compound & case & functional & remark & result \\
\hline
V_O with added H near the a-Al$_2$O$_3$/a-InGaZnO$_4$ interface & 2.4 Å into the amorphous InGaZnO4 from interface 1 & HISS & one site in one model; the glass itself may hold the carrier; the passivant doesn't stay bonded at the defect; a nearby site is lower; a lower state of another sort isn't counted; includes a wider rearrangement of the stack; the same calculation in HSE06 missed its lab check & Fermi level above the amorphous InGaZnO$_4$ VBM at which charge states +3 and +1 have equal formation energy 3.38 eV \\
bare W(110) slab & HfI4 adsorbed on a full inhibitor layer of acetylacetone (enol) (bound by Hacac → C5H7O2* + ½ H2; 2.7 per nm²), less one molecule per cell,, 1.48 nm² cell & r2SCAN+rVV10 & not checked against measurements & ΔE$_{ads}$ for the molecularly adsorbed state (negative = stable) -3.72 eV \\
pair of neutral B and Ni atoms in vacuum & lowest electronic state found, the interaction energy over the bare nuclei's repulsion & scalar-relativistic r2SCAN & not checked against measurements & V(r)/[Z₁Z₂e²/(4πε₀r)] at a separation of 0.1 Å 0.493; V(r)/[Z₁Z₂e²/(4πε₀r)] at a separation of 0.125 Å 0.429; V(r)/[Z₁Z₂e²/(4πε₀r)] at a separation of 0.15 Å 0.375; V(r)/[Z₁Z₂e²/(4πε₀r)] at a separation of 0.2 Å 0.285; V(r)/[Z₁Z₂e²/(4πε₀r)] at a separation of 0.25 Å 0.219; V(r)/[Z₁Z₂e²/(4πε₀r)] at a separation of 0.3 Å 0.171 \\
ZnO & vacancy–Al complex ($\mathrm{Vac_{Zn}}$–$\mathrm{Al_{Zn}}$), charge 0, spin 1/2, about C1 symmetry & HSE & - & total spin population on the Al atoms 0.00 electrons; total spin population on the O atoms 0.98 electrons; total spin population on the Zn atoms 0.02 electrons \\